Q: What does HSE06 give for the (11-20) surface of Na2SrO2 (P-3m1) (7.5 Å film)?
A: The average nearest-neighbor distance is 2.293 Å, the height difference between the highest and lowest nuclei in the film is 5.778 Å and the closest atom–atom distance is 2.213 Å.